Calculated properties

We ran DFT (r2SCAN) on Ag at the [001] Σ13 (320) symmetric tilt grain boundary in fcc Cu (on the Cu site under the strongest compression, 1 solute/0.69 nm²) (remark: this method missed its lab check) and found that its segregation energy from a substitutional site in bulk Cu (negative if bound) is 0.11 eV.